Within r²SCAN, NbGa2 (Cmmm) is found to have a bulk modulus of 139 GPa. TiGe2O6 (Cc, no. 9) was studied in r²SCAN, where its bulk modulus equals 16 GPa. Within r²SCAN, Sr2BeZn3P4 (P-3m1, no. 164) is found to have a bulk modulus of 72 GPa. Within r2SCAN+rVV10, hcp zinc (P63/mmc, no. 194) is found to have a bulk modulus of 88 GPa. In experiments on it, the bulk modulus is 59.8 GPa (300 K). RbCuSe (Pnma, no. 62) was studied in r2SCAN+rVV10, where its bulk modulus equals 28 GPa. Within r2SCAN+rVV10, CaO3 (P-421m) is found to have a bulk modulus of 98 GPa. Within r²SCAN, Y2CuScO6 (P-1) is found to have a bulk modulus of 167 GPa. Within r²SCAN, LiHfIrSn (F-43m) is found to have a bulk modulus of 156 GPa.